Simulation summary

1. reduced-density amorphous InGaZnO4 (ρ = 5.53 g cm⁻³), O atom (bonded to 1 In, 1 Ga and 1 Zn; 3.16 Å from the defect) at an O vacancy (charge +2; the missing O was bonded to 1 In, 2 Ga and 1 Zn; nearest metals Ga at 2.1 Å, Ga at 2.2 Å, In at 2.5 Å, Zn at 2.8 Å and Ga at 3.7 Å): DFT (r2SCAN) (remark: not checked against measurements; a learned potential made the glass; without the cell's charged background, about 0.2 eV higher per unit of positive charge; with the core hole its sign may differ) initial-state O 1s binding energy relative to the average for oxygen in the defect-free film 0.53 eV, O 1s binding energy shift in the initial-state approximation, relative to the same atom without the defect 0.36 eV